Calculations on SmInS3 (Pmc21, no. 26) with r2SCAN, of the electrons alone, at long wavelengths yield a birefringence of 0.103 and a refractive index of 2.677.